| Crystal | Space group | Functional | E_f [eV/atom] |
|---|---|---|---|
| Co6Ti7 | R-3m | r2SCAN | -0.24 |